Simulation summary

compound; symmetry; system; functional; remark; result
amorphous Si3N4 with 4.3 NH2 and 4.3 NH per nm²; -; "Hf(NO3)4 adsorbed on a full inhibitor layer of acetic acid (bound by AcOH + NH2* → C2H3O2* + NH3; 4.3 per nm²), less one molecule per cell,, 1.16 nm² cell, gas at 10 Pa"; transition-state theory on r²SCAN+rVV10; "not checked against measurements; one patch of a glass that a learned potential made; the slab has a lower form; with estimated vibrations"; log₁₀ of the equilibrium fractional surface coverage of the undissociated molecule at 250 °C, reactions excluded -2.4
diamond cubic Si; -; (Cr_i–C_Si) defect complex, net charge 0, S = 2 spin state, roughly Cs-symmetric; r²SCAN on HSE06 geometries; -; "net unpaired spin on all carbon atoms combined -0.04 electrons; net unpaired spin on all chromium atoms combined 3.47 electrons; net unpaired spin on all silicon atoms combined 0.57 electrons"
O vacancy with added F near the amorphous HfO2/amorphous InGaZn4O7 interface; -; 1.8 angstroms inside the InGaZn4O7 (amorphous) from interface 1; r2SCAN meta-GGA; "one site in one model; a lower structure may be missing; not checked against measurements"; "energy released on binding a free F atom, with the Fermi level at the valence-band maximum of amorphous InGaZn4O7 3.15 eV; binding energy Eb referenced to an isolated F atom, positive for a bound state, for the Fermi level at the middle of the amorphous InGaZn4O7 band gap 3.81 eV; binding energy with respect to atomic F (positive = exothermic binding) at EF = EC of amorphous InGaZn4O7 4.47 eV"
near-interface N dangling bond with three Ga back bonds for Si3N4 on polar-oriented GaN; -; 0.8 Å into the GaN from interface 2, the N face, (000-1), of GaN against Si3N4, total charge 0, reaction: N• + H2 → N-H + H; LC-ωPBE; "one path at one site in one model; the released atom ends up bonded, not free; not checked against measurements"; "transition-state energy relative to the isolated neutral dangling bond and gas-phase H2 0.49 eV; reaction energy at infinite separation of reactants and products -0.42 eV"
loss of one H atom from adsorbed CH3NHCH2 to the Co(0001) surface, leaving CH3NHCH* and H*; -; -; harmonic transition-state theory on RPBE//rev-vdW-DF2; -; "log10(k1/s⁻¹), forward step, T = 200 °C 8.1; log10(k1/s⁻¹), forward step, T = 300 °C 9.0; log10(k1/s⁻¹), forward step, T = 400 °C 9.6; log10 of the backward rate constant in site⁻¹ s⁻¹ at 300 °C and unit coverages 8.1"
CuAu-type In0.5Ga0.5As; -; V_In defect, overall spin moment 1 μB when the defect charge is 0, 2 μB when it is -1; DD-r²SCAN; -; "acceptor ionization energy (0/−1) 0.08 eV; E_CBM - E(0/−1) 0.57 eV"
the aqueous cleavage of the Si-N bond of Si(NHSiH3)2F-NHSiH3 (a cluster model of silicon nitride) by water (helped by H2SO4); -; 3 further explicit waters, etchant at 1 mol/L, its parts already together, associative path; ωB97M-V/SMD//B3LYP-D4; "this method missed its lab check; the change with temperature is unreliable; ωB97M-V's Si-N barriers are far below those from measured etch rates"; "activation free energy at 80 °C (largest rise from the reactants or any earlier minimum, on or off the pathway) 70.9 kJ/mol; log10 of the Eyring rate constant per bond (s⁻¹) at 80 °C and 1 M preassociated etchant 2.4; activation free energy at 160 °C (largest rise from the reactants or any earlier minimum, on or off the pathway) 73.8 kJ/mol; log10 of the Eyring rate constant per bond (s⁻¹) at 160 °C and 1 M preassociated etchant 4.1"
slab model of the orthorhombic Pca21 ZrO2 (010) surface (free-standing, 2 cation layers); -; polar c direction, relaxed lateral lattice parameters, as-cut area basis, both faces bare; r²SCAN+rVV10; "not checked against measurements; the film left that phase as it relaxed, and what it became depends on the search"; mean effective coordination number CN_eff for cation plane 1 from the top surface and its counterpart from the bottom surface 4.9
self-trapped holes (a peroxide at charge +2) in amorphous In-Ga oxide (In:Ga = 1:2); -; on atoms within a few Å of an O site at the top of the valence band, originally bonded to Ga at 1.84 Å, Ga at 1.87 Å, Ga at 1.89 Å; HSE06 hybrid DFT; "a learned potential made the glass; not checked against measurements, and a related check on crystals missed; one site in one model"; "E_CBM - E(+2/0) 1.99 eV; E(+2/0) - E_VBM 1.05 eV"
amorphous SiO2 with 4.1 OH per nm²; -; Ti atom (bonded to 4 O, and to O of the surface) of intact adsorbed Ti(OMe)4, coverage 0.69 per nm²; r²SCAN ΔSCF on r²SCAN+rVV10 geometries; "its lab check passed, but had no case like this; one small patch, and a learned potential made the glass; the surface is metastable, as it has a lower form; its calibration, in a metal, may not carry over; less sure for a transition metal in a compound"; Ti 2p3/2 binding energy (referenced to the vacuum level of the adsorbate-free surface, calibrated to one measured line) 463.30 eV
isolated neutral Ga–Hf diatomic system; -; lowest-lying state found, classical elastic scattering, repulsive part of the interaction, vs. relative kinetic energy; scalar-relativistic PBE0; not checked against measurements; "transport cross section at 100 eV 4.48 Å²; transport cross section at 300 eV 2.85 Å²; transport cross section at 1000 eV 1.62 Å²; transport cross section at 3000 eV 0.912 Å²"
Si–Si bond cleavage in the silicon cluster model SiH3-SiH3 by HF in water; -; plus 3 explicit H2O, etchant conc. 1 M, proceeding associatively; LC-ωPBE-D3(BJ)/SMD//B3LYP-D4; this method missed its lab check; "Gibbs free energy barrier at 25 °C (largest rise from the reactants or any preceding minimum) 120.4 kJ/mol; log10 of the Eyring rate constant per bond (s⁻¹) at 25 °C and 1 M etchant -8.3"
one N atom replacing one O atom in amorphous Ga-Zn oxide (Ga:Zn atomic ratio 1:5); -; O site with d(O–Ga) = 1.80 Å and d(O–Zn) = 1.89, 1.98 Å in the defect-free cell; HSE06 hybrid DFT; "a learned potential made the glass; not checked against measurements, and a related check on crystals missed; a single hole may be bound too weakly; one site in one model"; "donor ionization energy (+1/0) 1.47 eV; E_CBM - E(0/−1) 0.23 eV; E(+1/0) - E_VBM 1.05 eV; acceptor ionization energy (0/−1) 2.28 eV"
amorphous mixed oxide of indium, gallium and zinc in the atomic proportions 3:2:1; -; O atom (bonded to 1 In and 2 Ga at 1.83 to 2.08 Å), pristine, quenched model 2; HSE06 on r²SCAN geometries; "such values missed their lab check; a learned potential made the glass"; C_Q (e²qQ/h) of ¹⁷O 5.16 MHz
elementary step AlH2F* → AlH2* + F* at the Al/Co-terminated (110) surface of CoAl; -; -; r²SCAN+rVV10//rev-vdW-DF2; "this method puts whole depositions too far uphill; the slab's lower magnetic state isn't used"; ΔE_rxn (species adsorbed separately) 1.42 eV
one N atom replacing one O atom in amorphous Ga-Zn oxide (Ga:Zn atomic ratio 1:2); -; parent site O, CN = 4: Ga 1.85 Å, Zn 1.97 Å, Zn 2.02 Å, Zn 2.12 Å, Fermi level: CBM, references: ½N2, ½O2; DD-PBE0; "a learned potential made the glass; not checked against measurements, and a related check on crystals missed; one site in one model"; "formation energy in charge state +1 7.00 eV; formation energy in charge state -1 3.62 eV"
amorphous InGaZnO4; -; "Ga atom (bonded to 5 O; 3.96 Å from the defect) at an O vacancy holding one H (charge +1; as H on metal; the missing O was bonded to 2 In, 1 Ga and 1 Zn; nearest metals Ga at 1.7 Å, In at 2.4 Å, Zn at 2.6 Å, In at 2.8 Å and Zn at 3.2 Å)"; LAK on r²SCAN geometries; "such values missed their lab check; a learned potential made the glass"; ⁷¹Ga quadrupolar coupling constant C_Q -6.8 MHz
O vacancy with added Cl near the amorphous HfO2/amorphous In2O3 interface; -; 6.5 angstroms inside the In2O3 (amorphous) from interface 1; r2SCAN meta-GGA; "one site in one model; a lower structure may be missing; not checked against measurements"; "energy change on passivation, atoms exchanged with Cl2 molecules, Fermi level at midgap of amorphous In2O3 (negative if exothermic) -1.69 eV; passivation reaction energy with HCl as source and 1/2 H2 as by-product, EF at mid-gap of amorphous In2O3 (negative if exothermic) -0.72 eV"
amorphous mixed oxide of indium, gallium and zinc in the atomic proportions 1:1:4; -; "Zn atom (bonded to 4 O; 3.99 Å from the defect) at interstitial H (charge -1; as H on metal; nearest metals Zn at 1.6 Å, Zn at 1.9 Å, Zn at 2.6 Å, Zn at 2.8 Å and Zn at 2.9 Å)"; LAK on r²SCAN geometries; "such values missed their lab check; a learned potential made the glass; usually not the lowest form at this charge; includes a lasting rearrangement of the glass"; C_Q(⁶⁷Zn) -19.8 MHz
theta-Al2O3; C2/m; (H_i–H_i) defect complex, charge 0, Cs symmetry, local vibrational mode: the 3rd highest of 5, a rattling of H2 mixed with its rotation, which is far from harmonic; PBEsol at r²SCAN's lattice; -; ω_harm 1088 cm-1
GaN; P63mc; substitutional Mg on the Ga site at a perfect basal ⟨a⟩ screw dislocation, Burgers vector 1/3⟨11-20⟩, line along ⟨11-20⟩, core structure: shuffle set, in the middle of a six-membered ring, one defect per 12.7 Å of line; HSE06 on r²SCAN geometries; the same calculation in r2SCAN missed its lab check in Si; segregation energy to the dislocation for charge state -1, sign chosen so that positive means attraction 0.71 eV
hexagonal La2O3; P-3m1; vacancy of La, net spin 1 μB at charge 0 and 0 μB at charge -1, in a metastable form at charge -1; DD-r²SCAN; "the same atoms are lower as another defect; from an extrapolated curve; such values missed their lab check"; "Franck–Condon relaxation energy in charge state 0 after a vertical transition from charge state -1 1.42 eV; Huang–Rhys factor in charge state 0, starting from the geometry of charge state -1 46"
AlN(10-10), with one NH2 on each top Al and one H on each top N, after replacing 2.2 NH2 per nm² by F; -; 0.93 nm² supercell; HSE06//r²SCAN+rVV10; -; modification-induced vacuum level shift, measured against the potential deep inside the slab 0.62 eV
MgO; Fm-3m; Mn_Mg defect, charge q = 0, 2S = 5, n_def = 1×10²⁰ cm⁻³, T = 300 K, BTE-RTA; PBEsol (partly with r²SCAN force constants) + T-matrix and Boltzmann transport; "the same calculation in r2SCAN missed its lab check; leaves out scattering by the defect's spin or reorientation"; "upper cutoff frequency for 50% of the cumulative phonon thermal conductivity 6.6 THz; MFP below which phonons contribute 50% of the lattice thermal conductivity 28 nm"
an O vacancy with added 2 H near the interface of HfO2/SiO2 on Si0.75Ge0.25(001) strained to Si; -; 0.1 Å into the amorphous SiO2 from interface 1, the upper (001) face of Si0.75Ge0.25 against SiO2; HISS; "one site in one model; not checked against measurements"; reaction energy ΔE of passivation by atom exchange with H2 molecules, for a Fermi level in the middle of the Si0.75Ge0.25 band gap (ΔE < 0 if exothermic) -0.28 eV
gas-phase reaction Sr(EtCp)2 → Sr(EtCp) + EtCp; -; -; ωB97M-V//PBE0-D3(BJ); not checked against measurements; "enthalpy of bond dissociation at 298 K 378.2 kJ/mol; reaction free energy at 298 K and 1 bar 322 kJ/mol; reaction free energy at 500 K and 1 bar 280 kJ/mol; reaction free energy at 700 K and 1 bar 238 kJ/mol"
rock-salt phase of AlN containing 18.8 at.% Ca (cation basis) with a compensating N-site vacancy fraction of 6.25%; -; σ = 0, single SQS configuration, Al39Ca9N45; r²SCAN+rVV10; this method missed its lab check; energy relative to the wurtzite phase 259.0 meV per formula unit
gaseous PH2F; -; name: fluorophosphine; binary-encounter-Bethe (BEB) theory on Hartree-Fock orbitals with an ωB97M-V threshold; not checked against measurements; "electron-impact total ionization cross section (TICS) at 12 eV 0.191 Å²; electron-impact total ionization cross section (TICS) at 15 eV 0.650 Å²; electron-impact total ionization cross section (TICS) at 20 eV 1.54 Å²; electron-impact total ionization cross section (TICS) at 30 eV 3.08 Å²; electron-impact total ionization cross section (TICS) at 50 eV 4.40 Å²; electron-impact total ionization cross section (TICS) at 70 eV 4.75 Å²"
first transition state in the aqueous oxidation of the Ge-Si bond of GeH2(OH)-SiH3 (a cluster model of SiGe) by peracetic acid; -; "3 further explicit waters, etchant at 1 mol/L, multistep oxidation; at this point: Si-O forms"; ωB97M-V/SMD//B3LYP-D4; -; "Ge–Si(leaving group) Wiberg bond index 0.96; net atomic charge of the germanium centre from intrinsic atomic orbitals 0.63 e; intrinsic atomic orbital (IAO) charge of the departing silicon 0.48 e"
O vacancy with added N near the amorphous HfO2/amorphous InGa3Zn2O8 interface; -; 0.2 angstroms inside the HfO2 (amorphous) from interface 1; HSE06 hybrid DFT; "one site in one model; its depth differs with its charge"; "net spin magnetic moment in charge state +1 0.00 μB; shortest bond length of the N atom, to O, charge state +1 1.442 Å; atomic charge of N in the intrinsic atomic orbital basis, charge state +1 -0.53 e"
a-SiCN:H with 39 at.% H (modeled as Si36N22C28H54); -; reaction Si-H + H2O → Si-OH + H2 of one molecule with one Si-H bond, for one reaction site picked to give a low-energy transition state, where H bonded to 1 Si is displaced from Si bonded to 1 H, 1 N and 2 C, breaking a 1.5 Å bond; rev-vdW-DF2 on r²SCAN+rVV10 geometries; "not checked against measurements; the glass is a bond-switching model"; reactant complex energy with respect to the isolated molecule and the empty glass -0.43 eV
Ru(0001) fully covered with fcc-site H; -; "C atom (in C4H10AlO; bonded to H, O and 2 C) of reacted AlMe2(OiPr) (split into C4H10AlO (on Ru) and CH4 (with H from the slab, with no bond to the surface)), coverage = 0.99/nm2"; r²SCAN+rVV10; other products may be lower; "d(C–H) 1.10 Å; d(C–O) 1.43 Å; carbon–carbon bond length 1.52 Å; height above the topmost non-hydrogen atom of the adsorbate-free surface 3.4 Å"